Simulation summary

LuAgPb in P-62m by r²SCAN => modulus of rigidity 34 GPa, Young's modulus E 89 GPa
antifluorite lithium telluride by r2SCAN+rVV10 => modulus of rigidity 20 GPa, Young's modulus E 49 GPa
CaVSiO₅ in Cc by r²SCAN => modulus of rigidity 71 GPa, Young's modulus E 179 GPa
Cs₂NaGaP₂ in Ibam by r2SCAN+rVV10 => modulus of rigidity 16 GPa, Young's modulus E 39 GPa